DFT results

Pt interstitial in a-HfO2, defect charge +4, energetically preferred site of each cell, arithmetic mean over cells by r2SCAN (remark: a learned potential made the glass) → Bader charge of Pt 1.52 e, total spin magnetic moment 0.0 μ_B